Calculated properties

At the hybrid DFT (HSE06) level, In on Si's site next to S on Si's site in diamond cubic Si (Fd-3m) (charge 0, spin 1/2, about C3v symmetry, nucleus: Si with 3 Si at 2.34 to 2.35 Å and 1 S at 2.39 Å, with the most spin, mean of 3 alike) (remark: probably depends on the cell's size; the isotropic part lacks core polarization) shows an isotropic ²⁹Si hyperfine parameter A_iso of -37.8 MHz and a ²⁹Si anisotropic hyperfine parameter b (with A∥ = a + 2b) of -12.2 MHz.
According to PBEsol ΔSCF on r2SCAN+rVV10 geometries, an F atom (in C5HF6O2; bonded to C; one of 6 alike) of reacted hexafluoroacetylacetone (enol) (split into C5HF6O2 (on Ti) and H (on O)) on bare rutile TiO2(110) (coverage 0.87 per nm²) (remark: not checked against measurements; other products may be lower) has a ΔEB(F 1s) vs. F bonded to C in gas-phase Hhfac, mean of 6 alike atoms of -0.88 eV.
According to r2SCAN + Kubo-Greenwood on PBEsol geometries, randomly placed Cl atoms on W sites in W (Im-3m) (3.0 per 100 lattice sites, atoms at rest, averaged over directions) (remark: spin-orbit coupling, which is left out, would probably raise it) has a residual electrical resistivity of 37.9 micro-ohm cm and a ρ_res/c (c = defect concentration) of 13 μΩ cm per % of sites.
According to TASK, a Ga vacancy near the HfO2/GaN(0001) interface (4.2 Å into the GaN from interface 2, the N face, (000-1), of GaN against HfO2, at a site bonded to 4 N) (remark: one site in one model; the same calculation in HSE06 missed its lab check) has a defect transition level (-1/-2) above EV of GaN of 1.10 eV and a defect transition level (-2/-3) above EV of GaN of 1.50 eV.
According to DFT (r2SCAN), W at the coincidence interface of Cu(111) with C-terminated 3C-SiC(-1-1-1) (substituting for Cu 0.8 Å from the interface plane, one solute atom per 0.72 nm², matched at 13:9 surface cells, rotated by 13.9°, SiC strained by -1.4% and -1.4%) (remark: not checked against measurements; an idealized interface, with no sites tried inside the SiC) has an E_seg vs. substitutional solute in bulk Cu (E_seg < 0: segregation favored) of -0.40 eV.
At the RPBE ΔSCF on r2SCAN+rVV10 geometries level, a surface Co atom (bonded to 9 Co, and to Al of the adsorbate; 0.2 Å below the adsorbate-free surface's top heavy atom) beside intact adsorbed AlCl3 on clean Co(0001) surface (coverage 1.19 per nm²) (remark: its lab check passed, but had no case like this; at best metastable, as a reacted form is lower; about the mean of a spin-split line) shows a cobalt 2p3/2 core-electron binding energy shift (ΔCEBE) from the same level in the substrate of -0.09 eV.
At the hybrid DFT (HSE06) level, interstitial H near the interface of Si3N4 on Si(111) (4.1 Å into the Si from interface 2, bonded to 2 Si at charge +1, bonded to 1 Si at charge -1) (remark: one site in one model) shows a total spin moment in charge state 0 of 1 μ_B, a shortest bond length of the H atom, to Si, charge state 0 of 1.624 Å, an IAO partial charge on H (charge state 0) of -0.10 e and a largest Hirshfeld-projected spin on any one atom, an Si atom, charge state 0 of 0.24 μ_B.
At the DFT (r2SCAN) level, a Zn atom (bonded to 3 O; to 4 O without the defect; 1.49 Å from the defect) at an O vacancy (charge 0; the missing O was bonded to 1 Ga and 2 Zn; nearest metals Ga at 1.5 Å, Zn at 1.5 Å, Zn at 1.8 Å, Ga at 3.1 Å and Zn at 3.2 Å) in a-Ga-Zn-O (cation ratio Ga:Zn = 1:5) (remark: such values missed their lab check; a learned potential made the glass) shows a C_Q(⁶⁷Zn) of 6.9 MHz and a quadrupole asymmetry parameter η of 0.25.
According to rev-vdW-DF2, CH3OH adsorbed on Ru(0001) precovered with 5.9 Cl per nm² (1.02 nm² cell) (remark: this method missed its lab check on clean surfaces) has an energy of adsorption (negative = exothermic) of -0.90 eV and a change in adsorbate binding energy from the clean surface (positive = weakened, negative = strengthened) of -0.14 eV.
According to optB88-vdW//rev-vdW-DF2, Al(C2H5)(CH3)* → Al(CH3)* + C2H5* on aluminum-terminated D0₂₃-phase ZrAl3(110) (remark: the same calculation in rev-vdW-DF2 missed its lab check; the top lies below the separated reactants or products) has an activation energy (Ea) relative to the adsorbed reactant state of -0.01 eV.
At the hybrid DFT (HSE06) level, Pb on Ga's site in GaAlSb2 (P-4m2) (an ordered alloy) (remark: not converged with the cell's size; spin-orbit coupling matters here, and is left out; this method missed its lab check) shows a (+/0) thermodynamic transition level above the valence band edge of 0.90 eV and a donor ionization energy (+/0) of 0.20 eV.
According to r2SCAN+rVV10, a Si atom (bonded to 3 C and Cl) of intact adsorbed SiMe3Cl on clean Pt(111) surface (coverage 0.94 per nm²) (remark: at best metastable, as a reacted form is lower) has a shortest Si-C bond distance of 1.85 Å, a length of the longest silicon–carbon bond of 1.86 Å, a r(Si-Cl) of 2.14 Å and a height above the topmost non-hydrogen atom of the adsorbate-free surface of 3.8 Å.
At the DFT (r2SCAN) level, a freestanding [2-1-10]-oriented nanowire, 1.6 nm in diameter, of Al3Ir (No. 194) (56 atoms per repeat, as Al42Ir14) (remark: partly reconstructed from the ideal cut) shows an average bond length change upon relaxation from the ideal cut of -0.2 % and a maximum internuclear distance across the wire of 14.6 Å.
According to HSE06-D3(BJ)//r2SCAN+rVV10, the reaction Ga (adatom) + Si (top layer) → Ga (top layer) + Si (adatom) (an adatom's exchange into the top layer) on clean, fully strained Si0.75Ge0.25(001)-2×1, lattice-matched in plane to Si (strain −1.0%) (2.36 nm² cell) (remark: not checked against measurements; a bare dimer is flat rather than buckled in some state; one random arrangement of the alloy) has an activation barrier of 1.41 eV and a reverse activation barrier Ea(rev) of 0.82 eV.
At the LAK on r2SCAN geometries level, an O atom (bonded to 1 In and 3 Zn; 3.27 Å from the defect) at interstitial H (charge +1; as a hydroxyl; nearest metals Zn at 2.3 Å, Zn at 2.4 Å, In at 2.7 Å, Zn at 2.9 Å and Zn at 3.2 Å) in amorphous In-Zn oxide (In:Zn = 1:3) (remark: such values missed their lab check; a learned potential made the glass; includes a lasting rearrangement of the glass) shows an electric quadrupole coupling constant C_Q of the O-17 nucleus of -2.93 MHz.
According to r2SCAN ΔSCF, the complex formed by an interstitial H atom and a Ba-for-Hf substitution in monoclinic hafnium oxide (No. 14) (charge -1, atom: Ba with 7 O at 2.35 to 2.62 Å and 1 H at 2.84 Å, part of the defect) (remark: such values missed their lab check, which had only other elements) has a Ba 3d XPS chemical shift vs. Ba on the Hf site (q = -2) of 0.32 eV, a Ba 3d BE shift due to initial-state effects, relative to the Ba-on-Hf defect at q = -2 of 0.31 eV and a final-state contribution to the Ba 3d core-level shift relative to Ba on the Hf site in charge state -2 of 0.01 eV.
According to RPBE//rev-vdW-DF2, the surface reaction Ta(CH3OH)(CH3O)3(NH2)* → Ta(CH3O)3(NH2)* + CH3OH* on the N termination of ε-phase TaN(10-11) has an activation energy (Ea) relative to the adsorbed reactant state of 0.31 eV.
According to optB86b-vdW on r2SCAN geometries, an interstitial Ru atom in iridium monosilicide (IrSi) (No. 62) (remark: not checked against measurements) has a solution energy of Ru relative to bulk Ru of 2.07 eV.
At the DFT-LDA level, Pca2₁ Hf0.5Zr0.5O2 with Al on 6.25% and Ta on 6.25% of the cation sites ((001) film at 0% biaxial strain, one quasi-random Hf14Zr14Al2Ta2O64 cell, single domain, axis 1 the long one and 3 along the polarization as counted from fluorite) (remark: not checked against measurements) shows a substrate-clamped piezoelectric constant d33,f in the out-of-plane direction of -4.31 pm/V.
According to RPBE//r2SCAN+rVV10, the reaction MeOH → OMe* + H* (dissociative adsorption) on TiN(100) surface without adsorbates (1.16 nm² cell) (remark: r2SCAN+rVV10 missed its lab check on barriers; its electronic state is in doubt) has an Ea (relative to the adsorbed state) of 0.46 eV, an energy of the transition state above the separated reactants of 0.33 eV and a reverse activation barrier Ea(rev) of 0.33 eV.
According to BEEF-vdW on rescaled rev-vdW-DF2 geometries, Ir in place of one Co atom 2.1 Å below the Al/Co-terminated CoAl(110) surface (remark: the same calculation in rev-vdW-DF2 missed its lab check on pure metals) has a substitution energy ΔE_sub (Ir source: solid Ir, Co sink: bulk ferromagnetic Co) of -0.62 eV and an energy change on moving the impurity to this site from an equivalent site 4.1 Å below the surface of -0.01 eV.
At the r2SCAN+rVV10 level, the reaction CaCl2(py)2* + 2 H* (on O) → Ca vacancy holding 2 H + CaCl2(py)2(g) (py = pyridine) at a top Ca atom (originally bonded to 5 O) on bare CaO(100) (1.37 nm² cell) (remark: not checked against measurements; a state may be metastable; crowded by its periodic images) shows an energy to desorb the etch product of 3.17 eV.
At the r2SCAN-D4//ωB97X-D3(BJ) level, the protonolysis reaction TaH2Br3(g) + H2(g) → TaH3Br2(g) + HBr(g) (remark: the same calculation in ωB97M-V missed its lab check on transition metals' reaction enthalpies) shows an enthalpy change from reactants to products at 298 K of 155.9 kJ/mol.
At the r2SCAN molecular dynamics level, one impact of a neutral 50 eV Ar atom on amorphous SiO2 with fluorine, reconstructed (incident along the normal, on a line that passes 0.81 Å from F at the top and 1.47 Å from Si 1.3 Å below the top, slab at 0 K) (remark: not checked against measurements; a longer run might end differently; one trajectory, not a mean; a learned potential made the glass) shows a relaxed depth of the retained Ar under the host's uppermost atom, negative when above of 0.2 Å, a distance from the Ar that stays to the nearest O atom (after relaxing) of 3.33 Å, a broken-bond count in the slab among the atoms that remain, after relaxation of 2 and a number of bonds newly made in the slab between the atoms left, after relaxation of 1.
According to HSE06 on r2SCAN+rVV10 geometries, polar o-Hf0.25Zr0.75O2 with 3.12% of the cations replaced by Sr and 1.56% of the O sites left vacant as compensation (stress-free, one quasi-random Zr24Hf7SrO63 cell, uniform polarization reversal with oxygen crossing the cation planes, through Pbcm) has a calculated energy gap (at the transition state) of 4.80 eV.
At the RPBE//r2SCAN+rVV10 level, the ligand transfer F* + Al(C2H5)3 → C2H5* + AlF(C2H5)2, which hands C2H5 to a top Zr atom (originally bonded to 6 F) on β-ZrF4(-111) (1.80 nm² cell) (remark: r2SCAN+rVV10 missed its lab check on barriers; a higher saddle may lie on the way; a lower path may exist) shows an activation energy Ea, referenced to the adsorbed state of 0.45 eV, a ΔETS (relative to the separated reactants) of 0.75 eV and an activation energy of the reverse reaction, measured from the adsorbed products of 0.16 eV.
At the r2SCAN+rVV10 level, La,V co-doped antipolar orthorhombic Pbca HfO2 with 3.12% La and 3.12% V on the cation sites (stress-free, one quasi-random Hf30LaVO64 cell) shows an average effective coordination number of O of 3.4 and a mean bond length around O of 2.123 Å.
At the RPBE//r2SCAN+rVV10 level, the reaction Zr* + GeCl4(g) → [1 Ge in Zr's place]* + ZrCl4(g) at a top Zr atom (originally bonded to 6 O) on bare (-111) surface of monoclinic ZrO2 (1.33 nm² cell) (remark: not checked against measurements) shows a reaction energy ΔE of the surface conversion of 1.80 eV.
According to PBEsol at r2SCAN's lattice, the complex formed by a P-for-Te substitution and a P-for-Te substitution in cubic cadmium telluride (charge +1, C2v symmetry, local vibrational mode: the highest of 5, shared by the defect's P and P) has a harmonic frequency calculated in the 64-atom host supercell with one k-point of 453 1/cm.
At the HISS level, an O vacancy with added H and F near the interface of orthorhombic Hf0.5Zr0.5O2(100) on amorphous SiO2 (0.3 Å into the orthorhombic Hf0.5Zr0.5O2 from interface 1) (remark: one site in one model; not checked against measurements) shows a H + F binding energy vs. free atoms, positive when bound, at fixed charge state +2 of 7.28 eV, a H + F binding energy vs. free atoms, positive when bound, at fixed charge state +1 of 7.13 eV, a H + F binding energy vs. free atoms, positive when bound, at fixed charge state 0 of 7.93 eV, a H + F binding energy vs. free atoms, positive when bound, at fixed charge state -1 of 7.79 eV, a H + F binding energy vs. free atoms, positive when bound, at fixed charge state -2 of 7.73 eV and a binding energy (positive if bound) relative to a free H atom and a free F atom (Fermi level at the VBM of orthorhombic Hf0.5Zr0.5O2) of 7.28 eV.
According to LAK on r2SCAN geometries, an O atom (bonded to 2 In and 1 Ga; 3.51 Å from the defect) at an O vacancy (charge +2; the missing O was bonded to 1 In and 2 Ga; nearest metals Ga at 2.1 Å, In at 2.3 Å, Ga at 2.4 Å, Ga at 3.0 Å and In at 3.5 Å) in a-In-Ga-O (cation ratio In:Ga = 1:1) (remark: such values missed their lab check; a learned potential made the glass) has an electric quadrupole coupling constant C_Q of the O-17 nucleus of 4.90 MHz.
At the r2SCAN on r2SCAN+rVV10 geometries level, a Cl atom (in Cl3Ti; bonded to Ti; one of 3 alike) of the adsorbed product of the step S-H* + TiCl4 → S-TiCl3* + HCl on zinc-blende ZnS(110), with one H2S for each top Zn, a third of them split into SH and H (coverage 0.82 per nm²) (remark: the surface is metastable, as it has a lower form; the product may have lower forms) shows a ground-state partial charge on Cl from Bader analysis of -0.55 e, an atoms-in-molecules (AIM) charge on Cl with the core vacancy present and its charge counted of 0.08 e, an increase in the adsorbate's Bader electron population with the core hole (an overestimate of the charge transfer) of 0.26 and a CLS_max − CLS_min for Cl 2p3/2 over like atoms (initial state) of 0.16 eV.